Simulation summary

Within r2SCAN, interstitial O in non-crystalline In-Zn oxide of metal ratio In:Zn = 2:1 (peroxo site, q = 0 geometry: d(O–Zn) = 2.08 Å, d(O–In) = 2.18 and 2.44 Å, d(O′–In) = 2.26 and 2.27 Å) (remark: a learned potential made the glass; not checked against measurements, and a related check on crystals missed; a single hole may be bound too weakly; one site in one model; includes a lasting rearrangement of the glass) is found to have a (0/−1) level's depth below the conduction band minimum of 0.55 eV, a (−1/−2) level's depth below the conduction band minimum of 0.74 eV, a (0/−1) level relative to the valence band maximum of 0.36 eV and a (−1/−2) level relative to the valence band maximum of 0.17 eV. a pseudomorphically strained Zn thin film on an adsorbate-free MgO(100) substrate was studied in rev-vdW-DF2 (remark: the same calculation in r2SCAN+rVV10 missed its lab check on wetting), where its ΔE per atom for adding monolayer 1 from unstrained bulk metal (< 0 for wetting) equals 0.59 eV, its per-atom energy of added monolayer 2 with the unstrained bulk metal as zero equals 0.19 eV, its per-atom energy of added monolayer 3 with the unstrained bulk metal as zero equals 0.06 eV, its change in surface energy on adding the first monolayer, relative to the bulk metal equals 1.08 J m⁻² and its first-layer binding energy per atom with respect to isolated gas-phase atoms (positive if bound) equals 0.51 eV. the gas-phase O-loss channel [MoO₂F₂]⁺ → [MoOF₂]⁺ + O was studied in ωB97M-V//ωB97X-D3(BJ) (remark: not checked against measurements), where its energy change on dissociation at 0 K equals 3.58 eV. the reaction Ir(CH₂CHCH₂)₃* + O* → Ir(CH₂CHCH₂)₂(CH₂CHCH)* + OH* on the Ir(111) surface was studied in rev-vdW-DF2 (remark: this method missed its lab check), where its Ea relative to separately adsorbed reactants equals 0.85 eV. Co(acac)3 adsorbed on Si-terminated CoSi2(111) (acac: acetylacetonate) was studied in optB88-vdW//rev-vdW-DF2 (remark: the same calculation in rev-vdW-DF2 missed its lab check), where its chemisorption or physisorption energy (negative if bound) equals -1.08 eV and its ΔE_form (ref. Co(s), CH₄(g), H₂O(g), H₂(g)) equals 14.23 eV. The initial uptake of bis(ethylcyclopentadienyl)ruthenium after the inhibitor butylphosphonic acid (100 Pa; a layer with a one-molecule gap in each cell wherever it stays, which leaves SiOCH with none) on amorphous WO3 with 4.1 OH per nm² (a model of tungsten's native oxide) versus methylated amorphous SiO2 (a model of SiOCH), with 2.8 Si-CH3 and 1.4 OH per nm² (precursor pressure at the surface 10 Pa) was studied in transition-state theory on r2SCAN+rVV10 (no better than guessing on published processes) (remark: this method missed its lab check on sticking probabilities; first steps on ideal surfaces, not a film's selectivity; one patch of a glass that a learned potential made; the slab may have a lower form; this approach missed its lab check on selectivity; uptake on SiOCH may be too high; uptake on oxidised W is rough), where its base-10 logarithm of the oxidized-W-to-SiOCH uptake rate ratio at 250 °C equals 13.8 and its base-10 logarithm of the oxidized-W-to-SiOCH uptake rate ratio at 350 °C equals 11.3. Within optB88-vdW//r2SCAN+rVV10, the reaction O-H* + Ru(EtCp)2 → O-Ru(EtCp)* + EtCpH (Ru(EtCp)2 = bis(ethylcyclopentadienyl)ruthenium) at a full inhibitor layer of butanoic acid (bound by nPrCOOH + OH* → C4H7O2* + H2O; 3.4 per nm²), less one molecule per cell, on a-SiO₂ with a surface OH coverage of 4.1 per nm² (1.45 nm² supercell) (remark: not checked against measurements; an unconfirmed saddle; one patch of a glass that a learned potential made; the slab has a lower form) is found to have a ΔETS (vs. separated reactants) of 0.71 eV and an activation barrier from the adsorbed state of 1.76 eV. CF₃COOH on the hydroxylated (-111) facet of monoclinic-phase ZrO₂ bearing 4.5 bridging OH nm⁻² (coverage 0.75 per nm², reacted: split into C2O2F3 (on Zr) and H (on O), 1 O-H bond opened) was studied in HSE06-D3//r2SCAN+rVV10 (remark: not checked against measurements; other products may be lower), where its ΔE_ads, reactive, from the gas phase (exothermic < 0) equals -2.11 eV. free-electron attachment to vapor-phase GaCl₃(NH₃) releasing one chlorine atom and leaving GaCl₂(NH₃)⁻ as a loosely bound adduct of its fragments was studied in r2SCAN-D4//ωB97X-D3(BJ) (remark: not checked against measurements), where its thermochemical threshold Eth(0 K) equals 2.17 eV. Within r2SCAN, the Σ7 (111) twist grain boundary in rock-salt MgO (remark: not checked against measurements) is found to have a work of separation per unit area of 4.15 J m⁻². Within HSE06 on r2SCAN+rVV10 geometries, Pbca ZrO₂ with 6.25% Mo on the cation sublattice and 3.12% of the cation sites left vacant for charge compensation (relaxed lattice parameters and positions (zero stress), one Zr₂₉Mo₂O₆₄ SQS, no configurational averaging) (remark: not checked against measurements) is found to have a HOMO offset relative to the polar orthorhombic Pca2_1 phase, with levels aligned at the anions of -0.19 eV and a ΔE_CBM vs polar Pca21 phase (anion alignment) of -0.05 eV. CH₂NH₂* → CH₂NH* + H* on the Mo/N-terminated β-Mo₂N(001) surface was studied in harmonic transition-state theory on optB88-vdW//rev-vdW-DF2 (remark: the same calculation in rev-vdW-DF2 missed its lab check on barriers), where its log10 of the backward rate constant in site⁻¹ s⁻¹ at 300 °C and unit coverages equals -0.4.